[r²SCAN+rVV10] one Br atom on free-standing monolayer h-BN with a six-atom pore (one ring) whose 6 edge atoms are each terminated by one H, permeation TS: net spin magnetic moment μs = 1 μB
[DFT-HSE06] O vacancy with added F near the Al2O3/As-terminated GaAs(001) interface, 1.8 Å from the upper As-terminated (001) face of GaAs, interface 1, into amorphous Al2O3 (remark: one site in one model): net spin moment, q = +1 = 0.00 μB, closest-neighbor bond length of the F atom, to Al, charge state +1 = 1.746 angstrom, Q(F) from IAO analysis, charge state +1 = -0.48 e
[DFT-HSE06] interstitial Ga near the interface of amorphous Al2O3 on amorphous InGaZn4O7, 1.0 Å into the amorphous InGaZn4O7 from interface 1, bonded to 5 O at charge +3, bonded to 3 O + 1 Zn at charge +1 (remark: one site in one model; the defect moves or rebonds away from this site): net spin moment, q = +1 = 0.00 μB, closest-neighbor bond length of the Ga atom, to O, charge state +1 = 1.884 angstrom, Q(Ga) from IAO analysis, charge state +1 = 0.35 e
[HSE06-D3(BJ) on r²SCAN+rVV10 geometries] one H atom on free-standing monolayer h-BN with a four-atom hole (one B and its three neighbours), where it lands (remark: bonds of the sheet break open): net spin magnetic moment μs = 1 μB, computed gap between the highest occupied and lowest unoccupied states at Γ for a sheet supercell of 68 atoms = 2.70 eV
[DFT-HSE06] O interstitial near the amorphous HfO2/amorphous InGaZnO4 interface, site 6.9 Å deep on the a-InGaZnO4 side of interface 2, coordination 1 In + 1 O + 1 Zn for q = 0, 1 Ga + 3 Zn for q = -2 (remark: one site in one model): net spin moment, q = -1 = 1 μB, closest-neighbor bond length of the O atom, to Zn, charge state -1 = 1.875 angstrom, Q(O) from IAO analysis, charge state -1 = -1.00 e, maximum Hirshfeld spin moment on a single atom (O), charge state -1 = 0.67 μB
[DFT-HSE06] Si dangling bond (backed by three Si) with P in place of the Si near the interface of SiO2 on Si0.75Ge0.25(001) strained to Si, at a depth of 0.8 Å in the Si0.75Ge0.25 from interface 2 (remark: one site in one model): net spin moment, q = 0 = 0.00 μB, closest-neighbor bond length of the P atom, to Si, charge state 0 = 2.314 angstrom, Q(P) from IAO analysis, charge state 0 = -0.25 e
[DFT-HSE06] F on N's site with added H near the interface of SiO2 on the polar faces of GaN, 3.2 Å from the SiO2/Ga-face GaN(0001) interface (interface 1), on the GaN side (remark: one site in one model): net spin moment, q = +1 = 0.00 μB
[DFT-r2SCAN] interstitial Ni in a-SiOₓ with stoichiometry parameter x = 1.75, total charge 0, sample mean over the set of cells (remark: the glass is a bond-switching model): net spin moment at the migration saddle point = 0.0 μB, Ni nearest-neighbor distance at the top of the migration barrier = 1.91 angstrom, saddle-point strain energy of the amorphous network during migration = 1.59 eV
[DFT-HSE06] interstitial Li near the interface of SiO2 on Si3N4, 3.2 Å into the amorphous SiO2 from interface 2, bonded to 3 O at charge +1 (remark: one site in one model): net spin moment, q = +1 = 0.00 μB, closest-neighbor bond length of the Li atom, to O, charge state +1 = 1.977 angstrom, Q(Li) from IAO analysis, charge state +1 = 0.83 e
[DFT-HSE06] Si_C near the SiO2/4H-SiC polar-face interfaces (model 3), 4H-SiC(000-1) C face against SiO2, interface 2, 0.5 Å into the 4H-SiC, 4 Si nearest neighbours (remark: one site in one model): net spin moment, q = +1 = 1 μB, closest-neighbor bond length of the Si atom, to O, charge state +1 = 1.598 angstrom, Q(Si) from IAO analysis, charge state +1 = 0.56 e, maximum Hirshfeld spin moment on a single atom (Si), charge state +1 = 0.25 μB
[DFT-HSE06] nitrogen vacancy with added chlorine near the interface between Si3N4 and (001) silicon, Si side of interface 1, d = 0.1 Å (remark: one site in one model): net spin moment, q = -1 = 1 μB, closest-neighbor bond length of the Cl atom, to Si, charge state -1 = 2.110 angstrom, Q(Cl) from IAO analysis, charge state -1 = -0.27 e, maximum Hirshfeld spin moment on a single atom (Si), charge state -1 = 0.42 μB
[DFT-HSE06] adjacent Mn_W–O_Se complex in free-standing monolayer 2H-WSe2 (remark: may be a broken-symmetry spin state; such sites, shapes and spins missed their lab check): μ_spin, net, at charge 0 = 1 μB, μ_spin, net, at charge -1 = 2 μB, μ_spin, net, at charge -2 = 3 μB
[DFT-HSE06] Sc on Hf's site near the interface of amorphous HfO2 on amorphous InGaZn4O7, 0.7 Å into the amorphous HfO2 from interface 1, at a site bonded to 5 O (remark: one site in one model): net spin moment, q = +1 = 0.00 μB, closest-neighbor bond length of the Sc atom, to O, charge state +1 = 1.954 angstrom, Q(Sc) from IAO analysis, charge state +1 = 1.33 e
[DFT-HSE06] As on Si's site near the interface of SiO2 on Si(001) (model 3), 1.6 Å into the amorphous SiO2 from interface 2, at a site bonded to 4 O (remark: one site in one model): net spin moment, q = 0 = 1 μB, closest-neighbor bond length of the As atom, to O, charge state 0 = 1.757 angstrom, Q(As) from IAO analysis, charge state 0 = 1.33 e, maximum Hirshfeld spin moment on a single atom (Si), charge state 0 = 0.49 μB
[DFT-HSE06] O vacancy with added S near the amorphous HfO2/amorphous SiO2 interface, a-HfO2 side of interface 1, d = 1.2 Å (remark: one site in one model): net spin moment, q = 0 = 0.00 μB, closest-neighbor bond length of the S atom, to Hf, charge state 0 = 2.469 angstrom, Q(S) from IAO analysis, charge state 0 = -0.58 e
[DFT-HSE06] an O vacancy with added 2 H near the interface of amorphous SiO2 on amorphous InGaZnO4, 3.1 Å into the amorphous InGaZnO4 from interface 2 (remark: one site in one model; the passivant doesn't stay bonded at the defect): net spin moment, q = +4 = 0.00 μB